Relaxed structures from a DFT study of Ga on Hf's site near the interface of amorphous HfO2 on amorphous InGaZn4O7

They can include metastable forms and reference structures, such as a clean host or a free molecule. Learned potentials proposed many of the starting structures, and made any amorphous part.

A periodic cell (Ga12Hf39In11O157Zn44, charge +2, net moment 1 μB), relaxed in r2SCAN:
263
Lattice="11 0 0 0 11 0 0 0 26.5684" pbc="T T T"
O 4.513 8.608 0.33
O 3.008 6.532 0.642
O 0.001 7.16 0.563
O 9.622 9.505 0.849
In 1.443 2.535 0.857
Zn 0.09 10.791 1
Zn 7.39 6.946 1.145
O 6.587 8.7 1.158
O 6.138 5.476 1.33
O 1.888 9.986 1.259
Zn 5.884 1.757 1.397
O 1.336 4.509 1.469
Zn 2.822 8.349 1.507
In 7.805 10.431 1.499
O 5.192 10.944 1.509
O 10.848 1.56 1.998
Zn 4.408 6.016 2.009
Zn 3.321 0.061 2.084
O 7.809 1.42 2.084
Zn 10.161 7.934 2.184
O 2.604 1.828 2.47
O 5.367 3.16 2.573
Ga 9.264 2.318 2.719
O 8.858 4.086 2.675
Zn 6.885 4.29 2.722
Zn 5.403 9.136 2.736
O 8.438 7.228 2.769
O 4.127 7.748 2.953
Zn 1.45 5.163 3.236
O 3.445 5.358 3.633
O 7.042 9.989 3.582
Zn 0.947 1.818 3.706
In 3.698 3.184 3.744
O 0.095 6.492 3.66
O 10.247 9.162 3.897
O 3.999 10.515 3.953
In 9.021 5.685 4.122
Zn 5.771 0.275 4.396
O 1.671 3.5 4.43
O 9.9 1.844 4.474
Zn 8.206 8.732 4.502
O 7.057 4.866 4.617
O 2.148 8.348 4.598
Ga 3.548 6.977 4.684
Zn 10.127 10.925 4.713
Ga 0.369 7.94 4.782
O 4.999 2.051 5.04
O 1.274 0.295 5.078
Ga 2.736 10.018 5.154
Zn 6.346 3.355 5.505
O 8.26 7.19 5.654
O 5.029 7.371 5.721
Zn 1.024 4.674 5.91
O 10.026 4.946 5.86
Zn 9.545 3.047 6.082
Zn 6.507 6.139 6.092
O 8.877 10.356 6.094
O 2.382 6.085 6.242
O 5.999 10.839 6.374
Ga 1.175 1.345 6.635
O 0.07 7.918 6.589
O 7.756 2.404 6.718
Zn 5.351 8.975 6.749
Zn 4.666 1.292 6.787
Ga 7.685 0.488 6.932
O 0.44 2.987 6.915
O 5.333 4.495 6.883
O 3.299 9.512 6.875
In 9.446 6.564 7.326
O 2.84 1.141 7.404
Zn 10.193 9.559 7.383
Zn 3.698 5.291 7.498
Zn 1.969 7.662 7.558
O 0.079 0.302 7.696
O 7.612 5.526 7.96
In 6.572 3.655 8.425
O 6.345 8.349 8.35
O 5.226 2.018 8.509
Ga 2.662 10.467 8.465
O 7.704 0.27 8.746
Zn 0.626 3.882 8.71
O 10.688 5.578 8.726
O 3.474 6.907 8.839
O 9.395 8.386 8.767
O 1.451 9.099 8.831
O 2.59 4.159 8.882
Zn 3.304 2.369 9.207
Ga 0.229 0.927 9.435
Zn 4.626 8.365 9.441
Zn 5.748 0.543 9.619
In 6.725 6.469 9.593
O 4.191 10.258 9.596
O 2.033 0.779 9.831
O 10.669 2.599 9.815
In 7.714 9.351 9.81
O 5.33 4.91 10.025
In 10.949 8.942 10.317
Zn 8.27 1.363 10.421
O 7.359 3.128 10.409
O 10.105 10.878 10.39
In 3.272 5.525 10.451
Ga 10.279 5.921 10.46
O 8.423 6.131 10.865
O 6.046 8.004 10.856
O 4.058 2.121 11.037
O 0.54 7.109 11.09
O 6.904 10.99 11.092
Zn 5.562 3.372 11.361
In 3.32 0.003 11.523
O 8.944 8.883 11.529
Zn 8.409 4.277 11.628
O 10.405 4.558 11.72
Zn 10.776 2.639 11.772
O 1.577 9.81 11.945
O 2.27 4.617 12.086
O 3.695 6.902 12.117
Zn 2.051 7.968 12.199
O 9.086 1.61 12.285
Zn 9.434 10.643 12.257
Zn 2.739 2.693 12.399
Zn 8.284 7.377 12.522
Ga 5.162 7.961 12.554
O 4.697 9.749 12.6
Zn 6.36 10.805 12.931
O 1.016 1.836 12.994
Zn 0.554 5.482 13.053
O 5.132 4.038 13.165
O 3.711 0.974 13.449
O 6.535 7.052 13.428
O 8.172 4.121 13.564
Zn 3.474 5.16 13.613
Zn 1.061 10.885 13.692
O 6.532 1.637 13.758
Ga 8.265 2.284 13.844
O 9.549 6.652 13.84
O 1.353 7.161 13.821
O 10.207 10.021 13.935
Zn 6.469 5.104 13.986
Zn 10.676 8.143 14.316
O 7.127 9.619 14.305
O 2.952 3.24 14.406
O 10.944 4.278 14.625
Zn 4.094 10.298 14.599
Hf 4.806 2.268 14.664
O 4.506 8.225 14.761
O 2.205 9.792 14.912
Hf 1.139 2.709 14.986
O 9.316 1.548 15.167
Hf 9.278 5.25 15.296
O 3.097 5.808 15.445
Hf 2.576 7.774 15.419
Hf 8.7 10.356 15.358
Hf 6.517 7.862 15.52
O 7.281 5.916 15.616
O 0.954 0.886 15.656
O 4.746 0.713 16.009
O 5.125 3.799 16.034
O 8.572 8.367 16.044
O 8.213 3.762 16.236
O 0.566 8.183 16.151
O 7.473 0.531 16.456
O 1.859 3.344 16.823
O 10.113 10.199 16.858
Hf 1.29 10.299 16.881
O 5.391 6.573 17.024
O 5.904 9.113 17.001
Hf 3.423 4.668 17.1
O 9.865 5.969 17.095
Hf 8.714 2.06 17.192
O 2.873 8.763 17.214
Hf 6.626 4.738 17.384
Hf 10.106 7.94 17.523
Hf 5.838 0.085 17.627
O 2.006 0.672 18.114
O 10.242 3.4 18.148
O 10.243 0.969 18.201
Hf 4.477 7.93 18.191
O 7.268 2.88 18.334
O 2.987 6.232 18.333
Hf 1.011 2.314 18.512
O 4.914 4.29 18.508
O 0.293 9.331 18.71
O 7.729 5.809 18.757
O 8.658 8.601 18.814
O 7.573 0.297 18.903
O 4.713 9.893 18.929
O 5.121 1.508 19.183
O 2.342 3.803 19.248
Hf 9.581 5.073 19.23
O 0.229 6.748 19.264
Hf 9.375 10.494 19.543
O 5.662 7.462 19.837
Hf 4.223 3.26 20.1
Hf 1.857 5.68 20.084
Hf 7.233 1.95 20.268
Hf 7.698 7.681 20.326
O 8.637 3.631 20.424
Hf 1.12 8.816 20.429
O 0.654 1.995 20.511
O 2.408 10.34 20.548
Hf 4.357 10.998 20.502
O 2.774 7.579 20.607
O 9.024 1.103 20.764
O 10.962 4.652 20.779
O 8.982 6.366 21.016
O 5.934 3.363 21.138
O 10.952 10.395 21.097
O 3.357 1.684 21.184
O 3.622 5.032 21.188
O 8.628 9.367 21.157
O 6.22 0.408 21.316
Hf 10.027 2.724 21.576
Hf 4.725 7.419 21.656
Hf 1.595 0.721 21.854
O 4.588 9.483 21.916
O 0.02 8.001 22.087
O 6.708 8.166 22.201
O 1.424 5.963 22.319
Hf 10.268 5.894 22.516
O 5.919 5.939 22.553
O 7.924 2.517 22.723
Hf 9.866 9.824 22.812
Hf 6.281 10.165 22.906
O 10.851 1.191 22.965
O 1.802 3.305 23.02
Hf 6.58 4.065 22.958
O 1.743 9.734 23.037
O 10.338 3.933 23.221
Hf 3.007 4.762 23.152
O 3.611 7.199 23.337
Hf 1.593 7.732 23.494
O 8.197 10.788 23.496
O 8.293 5.43 23.596
O 4.668 3.591 23.659
O 2.364 1.031 23.813
O 8.906 8.177 23.753
O 5.721 0.875 23.955
Hf 7.121 7.137 24.067
Hf 0.594 2.487 24.491
O 0.034 6.714 24.52
Hf 7.731 1.41 24.628
O 5.819 8.874 24.607
O 10.836 9.633 24.722
Hf 4.072 1.907 24.779
Zn 9.146 4.068 24.888
O 2.541 5.716 24.898
O 7.169 3.489 25.014
Hf 1.907 10.443 25.049
O 9.508 2.103 25.143
O 5.648 6.084 25.213
O 2.309 8.445 25.288
Hf 4.025 7.223 25.462
O 2.458 2.907 25.64
O 3.81 0.021 25.662
Hf 9.873 8.1 25.654
O 0.024 4.099 25.752
O 8.152 7.11 25.932
O 0.815 0.9 26.03
O 7.072 0.124 26.155
Ga 5.416 10.128 26.223
O 5.212 2.621 26.34
Zn 5.918 4.427 26.253
Hf 1.142 5.671 26.402

A periodic cell (Ga12Hf39In11O157Zn44, charge +1), relaxed in r2SCAN:
263
Lattice="11 0 0 0 11 0 0 0 26.5684" pbc="T T T"
O 5.002 8.82 0.233
O 3.067 6.676 0.633
O 0.035 7.215 0.599
In 1.473 2.549 0.87
O 9.507 9.53 0.878
Zn 10.989 10.83 0.976
Zn 7.337 6.917 1.105
O 6.165 8.588 1.128
O 1.879 10.021 1.231
O 6.093 5.461 1.313
Zn 5.875 1.85 1.387
O 1.436 4.551 1.435
In 7.562 10.406 1.542
Zn 2.711 8.375 1.582
O 5.323 0.123 2.043
O 10.841 1.59 1.997
Zn 4.381 5.981 2.025
Zn 3.372 0.042 2.081
O 7.791 1.409 2.139
Zn 10.069 7.973 2.187
O 2.593 1.8 2.484
O 5.323 3.237 2.603
Ga 9.244 2.308 2.726
O 8.845 4.081 2.678
Zn 6.875 4.302 2.713
O 8.373 7.192 2.71
O 4.024 7.734 2.926
Zn 5.341 9.053 3.04
Zn 1.384 5.152 3.224
O 3.381 5.364 3.634
O 7.036 9.845 3.592
Zn 0.93 1.786 3.703
In 3.65 3.2 3.738
O 0.036 6.466 3.663
O 10.214 9.138 3.913
O 3.905 10.424 4.028
Zn 5.657 0.401 4.115
In 8.975 5.691 4.11
O 1.612 3.497 4.406
O 9.883 1.829 4.482
O 7.032 4.868 4.622
O 2.082 8.307 4.607
Zn 8.211 8.769 4.635
Ga 3.471 6.946 4.704
Zn 10.107 10.914 4.714
Ga 0.309 7.9 4.794
O 4.928 2.07 5.03
O 1.21 0.265 5.094
Ga 2.647 9.97 5.212
Zn 6.293 3.352 5.476
O 5.011 7.394 5.633
O 8.239 7.167 5.672
Zn 0.982 4.658 5.901
O 9.99 4.932 5.857
Zn 9.508 3.036 6.071
Zn 6.465 6.14 6.083
O 8.849 10.322 6.089
O 2.354 6.061 6.246
O 5.967 10.828 6.246
Ga 1.137 1.331 6.641
O 0.037 7.895 6.603
Zn 4.639 1.222 6.737
O 7.714 2.387 6.691
Zn 5.332 8.989 6.691
Ga 7.617 0.464 6.881
O 0.419 2.978 6.916
O 5.312 4.516 6.874
O 3.24 9.436 6.911
In 9.422 6.535 7.338
O 2.812 1.086 7.377
Zn 10.172 9.546 7.405
Zn 3.663 5.261 7.505
Zn 1.937 7.652 7.577
O 0.025 0.304 7.697
O 7.602 5.495 7.973
O 6.304 8.325 8.301
In 6.549 3.629 8.4
O 5.194 1.994 8.46
Ga 2.628 10.442 8.479
O 7.644 0.242 8.701
Zn 0.61 3.865 8.713
O 10.683 5.565 8.731
O 3.435 6.889 8.834
O 9.355 8.364 8.763
O 1.382 9.102 8.834
O 2.577 4.132 8.879
Zn 3.297 2.343 9.19
Ga 0.207 0.918 9.437
Zn 4.612 8.342 9.407
Zn 5.726 0.539 9.603
In 6.724 6.442 9.601
O 4.17 10.239 9.587
O 2.014 0.778 9.821
O 10.646 2.59 9.816
In 7.671 9.335 9.785
O 5.321 4.885 10.012
In 10.902 8.934 10.337
Zn 8.266 1.343 10.404
O 7.354 3.106 10.386
In 3.271 5.505 10.448
O 10.055 10.881 10.371
Ga 10.274 5.904 10.466
O 6.04 7.998 10.823
O 8.419 6.106 10.877
O 4.066 2.095 11.018
O 0.524 7.104 11.088
O 6.894 10.991 11.075
Zn 5.568 3.351 11.354
O 8.916 8.867 11.5
In 3.323 10.989 11.523
Zn 8.41 4.245 11.629
O 10.413 4.544 11.723
Zn 10.769 2.621 11.778
O 1.577 9.802 11.917
O 2.285 4.598 12.08
O 3.711 6.898 12.079
Zn 2.066 7.964 12.166
Zn 9.383 10.631 12.245
O 9.076 1.604 12.294
Zn 2.752 2.672 12.394
Zn 8.309 7.372 12.544
Ga 5.171 7.954 12.548
O 4.714 9.743 12.573
Zn 6.377 10.797 12.931
O 1.028 1.832 12.977
Zn 0.559 5.464 13.059
O 5.15 4.022 13.155
O 3.736 0.956 13.445
O 6.545 7.03 13.404
O 8.192 4.112 13.564
Zn 3.489 5.138 13.606
Zn 1.05 10.878 13.687
O 6.554 1.627 13.776
O 1.404 7.128 13.778
Ga 8.288 2.282 13.877
O 9.571 6.668 13.871
O 10.218 9.986 13.864
Zn 6.494 5.088 13.975
Zn 10.758 8.135 14.316
O 7.178 9.598 14.26
O 2.97 3.224 14.395
O 10.957 4.287 14.638
Zn 4.085 10.276 14.588
Hf 4.823 2.255 14.668
O 4.527 8.225 14.724
O 2.194 9.743 14.877
Hf 1.155 2.708 14.988
O 9.356 1.548 15.188
Hf 9.306 5.266 15.344
Hf 8.755 10.347 15.349
O 3.138 5.774 15.437
Hf 2.591 7.731 15.415
Hf 6.521 7.858 15.503
O 1.008 0.874 15.611
O 7.292 5.905 15.601
O 4.765 0.706 16.011
O 5.151 3.784 16.04
O 8.487 8.362 16.09
O 8.242 3.767 16.249
O 0.654 7.979 16.153
O 7.523 0.512 16.474
O 10.247 10.034 16.622
O 1.872 3.325 16.817
Hf 1.323 10.294 16.864
O 5.418 6.587 17.009
O 5.903 9.127 16.985
Hf 3.432 4.644 17.111
O 9.845 6.044 17.128
Hf 8.754 2.05 17.241
O 2.911 8.782 17.192
Hf 6.643 4.745 17.374
Hf 10.093 8.062 17.437
Hf 5.866 0.097 17.627
O 1.991 0.691 18.095
O 10.298 3.532 18.11
Hf 4.499 7.948 18.171
O 10.226 1.053 18.286
O 3.01 6.234 18.311
O 7.305 2.937 18.357
Hf 0.966 2.312 18.519
O 4.936 4.296 18.505
O 0.324 9.41 18.656
O 7.739 5.868 18.775
O 7.6 0.383 18.913
O 8.755 8.697 18.896
O 4.764 9.9 18.941
O 5.117 1.518 19.175
O 2.374 3.806 19.233
Hf 9.63 5.121 19.201
O 0.345 6.855 19.354
Hf 9.424 10.618 19.56
O 5.661 7.416 19.805
Hf 4.24 3.241 20.089
Hf 1.917 5.69 20.078
Hf 7.705 7.636 20.229
Hf 7.273 2.027 20.285
O 8.689 3.685 20.441
Hf 1.103 8.766 20.365
O 0.699 2.006 20.538
Hf 4.391 10.985 20.528
O 2.807 7.587 20.611
O 2.438 10.302 20.592
O 9.042 1.155 20.826
O 0.014 4.685 20.764
O 9.065 6.426 20.952
O 5.947 3.41 21.128
O 10.938 10.358 21.067
O 3.388 1.674 21.211
O 3.643 5.036 21.194
O 6.248 0.499 21.31
O 8.437 9.543 21.28
Hf 10.08 2.75 21.573
Hf 4.751 7.395 21.648
O 4.782 9.447 21.837
Hf 1.638 0.711 21.862
O 0.029 8.009 22.101
O 6.797 7.979 22.094
O 1.466 5.986 22.36
Hf 10.302 5.908 22.468
Hf 6.708 10.045 22.58
O 7.905 2.506 22.716
O 5.821 5.906 22.652
Hf 9.983 9.877 22.872
O 10.893 1.182 22.962
O 1.84 3.325 23.034
Hf 6.619 4.083 22.973
O 1.643 9.773 23.077
O 10.364 3.946 23.22
Hf 3.055 4.767 23.156
O 3.631 7.261 23.36
O 8.353 5.512 23.472
Hf 1.615 7.76 23.506
O 8.345 10.87 23.567
O 4.702 3.551 23.656
O 2.384 1.021 23.836
O 8.922 8.272 23.797
O 5.744 0.68 24.033
Hf 7.177 7.116 24.051
O 6.002 8.903 24.353
Hf 0.596 2.505 24.497
Hf 7.784 1.496 24.626
O 0.084 6.776 24.566
Hf 4.088 1.943 24.812
O 10.861 9.684 24.826
Zn 9.186 4.13 24.909
O 2.623 5.728 24.936
O 7.232 3.59 24.974
O 9.558 2.095 25.138
Hf 1.912 10.486 25.107
O 5.689 6.157 25.258
O 2.418 8.512 25.292
Hf 4.06 7.246 25.471
Ga 5.556 10.327 25.517
O 2.446 2.916 25.628
Hf 9.87 8.15 25.7
O 3.814 0.035 25.76
O 0.039 4.161 25.754
O 8.155 7.134 25.945
O 0.823 0.936 26.072
O 7.086 0.157 26.201
Zn 5.928 4.394 26.231
O 5.165 2.598 26.339
Hf 1.154 5.717 26.382

A periodic cell (Ga12Hf39In11O157Zn44, charge -1), relaxed in r2SCAN:
263
Lattice="11 0 0 0 11 0 0 0 26.5684" pbc="T T T"
O 4.352 8.581 0.28
O 10.966 7.131 0.55
O 2.956 6.465 0.68
O 9.708 9.517 0.816
In 1.506 2.502 0.853
O 6.749 8.907 1.004
Zn 0.175 10.771 1.034
Zn 7.351 7.073 1.105
Zn 5.874 1.741 1.342
O 6.172 5.525 1.33
In 7.929 10.514 1.449
O 1.281 4.463 1.485
Zn 2.829 8.335 1.521
O 1.835 9.937 1.592
O 5.151 10.935 1.567
O 10.895 1.565 2.018
Zn 4.432 6.036 1.979
O 7.855 1.447 2.131
Zn 10.161 7.95 2.15
Zn 3.324 0.025 2.19
O 2.646 1.841 2.488
O 5.459 3.134 2.621
Zn 5.537 9.12 2.571
Ga 9.319 2.341 2.722
O 8.908 4.106 2.673
Zn 6.931 4.319 2.682
O 8.447 7.237 2.78
O 4.24 7.774 2.957
Zn 1.49 5.152 3.225
O 3.472 5.38 3.625
O 7.07 9.993 3.594
Zn 0.995 1.818 3.715
In 3.76 3.189 3.733
O 0.129 6.478 3.667
O 10.258 9.156 3.897
In 9.058 5.69 4.111
O 3.989 10.574 4.056
Zn 5.791 0.237 4.388
Zn 8.199 8.663 4.398
O 9.934 1.859 4.486
O 1.729 3.497 4.453
O 7.098 4.869 4.619
Ga 3.615 7.006 4.646
O 2.185 8.33 4.604
Zn 10.115 10.924 4.695
Ga 0.395 7.94 4.764
O 1.259 0.281 5.099
O 5.03 2.045 5.062
Ga 2.726 10.011 5.186
Zn 6.368 3.353 5.466
O 8.281 7.194 5.658
O 5.041 7.35 5.767
Zn 1.048 4.672 5.909
O 10.048 4.946 5.866
Zn 9.559 3.05 6.079
Zn 6.542 6.13 6.092
O 8.917 10.406 6.127
O 2.389 6.076 6.265
O 6.012 10.829 6.404
Ga 1.182 1.338 6.643
O 0.092 7.928 6.577
O 7.77 2.414 6.736
Zn 4.674 1.281 6.783
Zn 5.37 8.974 6.753
Ga 7.693 0.496 6.946
O 0.451 2.979 6.924
O 5.356 4.49 6.879
O 3.287 9.477 6.904
In 9.467 6.571 7.321
O 2.85 1.123 7.411
Zn 10.204 9.559 7.376
Zn 3.724 5.298 7.484
Zn 1.999 7.664 7.544
O 0.127 0.281 7.727
O 7.631 5.527 7.971
In 6.59 3.646 8.412
O 6.354 8.343 8.362
O 5.235 2.012 8.511
Ga 2.658 10.454 8.478
Zn 0.642 3.879 8.712
O 10.689 5.566 8.73
O 7.709 0.27 8.761
O 3.498 6.896 8.844
O 9.407 8.384 8.759
O 2.606 4.145 8.881
O 1.465 9.073 8.855
Zn 3.321 2.358 9.209
Ga 0.242 0.924 9.457
Zn 4.636 8.356 9.465
Zn 5.748 0.54 9.63
In 6.735 6.46 9.608
O 4.197 10.25 9.599
O 2.046 0.775 9.846
O 10.675 2.597 9.813
In 7.712 9.341 9.809
O 5.345 4.893 10.024
In 10.953 8.935 10.326
Zn 8.264 1.353 10.44
O 7.367 3.12 10.403
In 3.287 5.512 10.45
O 10.109 10.875 10.399
Ga 10.281 5.911 10.464
O 8.43 6.12 10.877
O 6.05 7.992 10.869
O 4.075 2.104 11.04
O 0.537 7.098 11.089
O 6.901 10.982 11.102
Zn 5.572 3.361 11.365
O 8.942 8.861 11.507
In 3.326 10.983 11.534
Zn 8.409 4.267 11.639
O 10.408 4.545 11.719
Zn 10.755 2.624 11.778
O 1.583 9.784 11.923
O 2.275 4.599 12.067
O 3.71 6.893 12.09
Zn 2.065 7.948 12.197
O 9.071 1.595 12.303
Zn 9.412 10.625 12.256
Zn 2.727 2.67 12.384
Zn 8.307 7.38 12.558
Ga 5.164 7.945 12.594
O 4.709 9.737 12.586
O 1.011 1.81 12.956
Zn 6.37 10.789 12.953
Zn 0.531 5.461 13.076
O 5.126 4.019 13.163
O 6.554 7.016 13.419
O 3.7 0.933 13.454
O 8.167 4.097 13.555
Zn 3.455 5.119 13.62
Zn 1.055 10.848 13.688
O 6.53 1.628 13.778
O 1.395 7.109 13.799
Ga 8.269 2.27 13.891
O 9.572 6.633 13.863
O 10.218 9.956 13.875
Zn 6.471 5.078 13.979
O 7.167 9.584 14.262
O 2.928 3.201 14.373
Zn 10.741 8.105 14.357
O 10.921 4.252 14.623
Zn 4.077 10.257 14.604
Hf 4.787 2.241 14.672
O 4.52 8.189 14.708
O 2.193 9.703 14.88
Hf 1.118 2.674 14.981
O 9.349 1.52 15.179
Hf 9.272 5.236 15.346
O 3.101 5.744 15.447
Hf 8.748 10.315 15.356
Hf 2.586 7.706 15.45
Hf 6.511 7.832 15.533
O 0.996 0.826 15.575
O 7.261 5.872 15.608
O 4.753 0.684 16.004
O 5.075 3.752 16.04
O 8.49 8.32 16.054
O 8.198 3.72 16.216
O 0.649 7.962 16.177
O 7.515 0.478 16.473
O 10.231 9.999 16.637
O 1.828 3.295 16.794
Hf 1.299 10.273 16.869
O 5.391 6.587 17.013
O 5.884 9.115 16.986
Hf 3.376 4.623 17.14
O 9.823 6.019 17.104
Hf 8.722 2.032 17.249
O 2.906 8.784 17.204
Hf 6.609 4.697 17.38
Hf 10.081 8.018 17.477
Hf 5.856 0.083 17.639
O 1.943 0.696 18.069
O 10.253 3.522 18.066
Hf 4.484 7.924 18.205
O 10.196 1.042 18.28
O 7.241 2.87 18.334
O 2.982 6.244 18.306
Hf 0.907 2.309 18.521
O 4.892 4.285 18.505
O 7.694 5.762 18.711
O 0.27 9.398 18.688
O 8.657 8.661 18.818
O 7.57 0.343 18.923
O 4.746 9.89 18.941
O 5.089 1.507 19.171
O 2.323 3.829 19.191
Hf 9.565 5.104 19.191
O 0.271 6.837 19.299
Hf 9.4 10.572 19.551
O 5.657 7.476 19.855
Hf 4.193 3.259 20.105
Hf 1.838 5.689 20.091
Hf 7.223 1.973 20.322
O 8.658 3.625 20.37
Hf 7.688 7.768 20.353
Hf 1.089 8.802 20.403
Hf 4.343 0.004 20.502
O 0.643 2.022 20.524
O 2.393 10.345 20.51
O 2.776 7.588 20.594
O 9.001 1.098 20.845
O 10.944 4.684 20.75
O 8.965 6.414 20.951
O 5.902 3.4 21.129
O 10.951 10.403 21.086
O 3.337 1.69 21.173
O 3.561 4.991 21.197
O 8.6 9.418 21.171
O 6.195 0.434 21.32
Hf 10.01 2.747 21.583
Hf 4.703 7.464 21.687
Hf 1.587 0.722 21.848
O 4.57 9.523 21.942
O 10.982 8.028 22.072
O 6.681 8.203 22.214
O 1.397 5.978 22.304
Hf 10.212 5.919 22.49
O 5.848 5.972 22.568
O 7.878 2.569 22.662
Hf 9.82 9.908 22.814
O 10.833 1.169 22.954
O 1.708 3.297 22.979
Hf 6.545 4.109 22.982
O 1.785 9.732 22.996
Hf 6.258 10.227 22.959
O 10.278 3.962 23.211
Hf 2.935 4.724 23.161
O 3.571 7.247 23.353
O 8.268 5.533 23.493
Hf 1.544 7.742 23.477
O 8.16 10.861 23.508
O 4.616 3.604 23.667
O 2.359 1.051 23.792
O 8.852 8.278 23.776
O 5.696 0.942 23.943
Hf 7.095 7.172 24.083
Hf 0.538 2.475 24.501
O 10.965 6.721 24.477
Hf 7.719 1.51 24.646
O 5.871 8.948 24.634
O 10.84 9.653 24.662
Hf 4.09 1.907 24.86
Zn 9.125 4.145 24.903
O 2.459 5.719 24.885
O 7.181 3.578 24.976
Hf 1.941 10.446 24.984
O 9.525 2.053 25.124
O 5.612 6.139 25.231
O 2.183 8.429 25.294
Hf 3.935 7.217 25.495
O 2.373 2.946 25.592
Hf 9.873 8.121 25.616
O 10.957 4.113 25.747
O 3.809 10.994 25.669
O 8.182 7.075 25.907
O 0.872 0.851 26.059
O 7.023 0.308 26.201
Zn 5.889 4.437 26.239
Ga 5.478 10.007 26.338
O 5.064 2.676 26.4
Hf 1.095 5.636 26.414
